Simulation summary

hexagonal CaZnOTe [P6₃mc], same cell size and shape as SrZnOTe
functional: DFT-r2SCAN
computed smallest valence-to-conduction band gap at the same k-point: 2.103 eV

Li2CuSbS4 [Pc], -1% biaxial strain in the (001) plane
functional: DFT-HSE06
computed smallest valence-to-conduction band gap at the same k-point: 2.180 eV
median optical transition energy: 6.647 eV

monoclinic Cu₂SiSe₃ [P2₁/c]
functional: HLE17
computed smallest valence-to-conduction band gap at the same k-point: 1.590 eV

C4H4N2O3 [P-1], at 3 GPa
functional: r2SCAN+D4
computed smallest valence-to-conduction band gap at the same k-point: 2.807 eV

tetragonal Rb₂SI₄ [I4/mmm]
functional: rSCAN
computed smallest valence-to-conduction band gap at the same k-point: 1.740 eV

triclinic SrCaMg₄Al₄N₈ [P1], (001)-plane biaxial strain: +2.25%
functional: DFT-PBEsol
computed smallest valence-to-conduction band gap at the same k-point: 2.262 eV

rhombohedral Mg₃Sc₂O₆ [R3m], same cell size and shape as Mg₃Ga₂O₆
functional: DFT-r2SCAN
computed smallest valence-to-conduction band gap at the same k-point: 3.360 eV

trigonal InGa₇Te₃Se₅ [P3m1], (0001)-plane biaxial strain: +3%
functional: HSE06+D3
computed smallest valence-to-conduction band gap at the same k-point: 0.640 eV
ΔE vs. the undeformed cell: 13.93 meV atom⁻¹
⟨σ∥⟩ (tension positive): 2.649 GPa